## wollastonite-1A (CaSiO3)
a photodiode's simulation (drift-diffusion, with HSE06's gap and AMSET on r2SCAN's bands) results
bandwidth-efficiency product (BEP): 0.00 GHz
QE (λ = 193 nm): 0.00 %

## ordered ZnSe0.2S0.8 [I-4, tetragonal], temperature: 300
r2SCAN results
κ_L along c at 300 K (r2SCAN-BTE): 23.07 W/m-K
increase in κ_L from natural abundance to isotopically pure at 300 K in r2SCAN: 6.5 %

## Ba3Ta4O12 [Im-3m, cubic]
PBEsol results
mean atomic volume: 13.8 Å3/atom

## Fe4Al3Si [I4/mmm, tetragonal]
r2SCAN results
spectral bandwidth of optical hyperbolicity: 0.00 eV
chroma C*: 7
lightness L*: 74
CIE a*: 1
CIELAB yellow-blue coordinate b*: 7
plasma energy (minimum over polarisation directions): 3.96 eV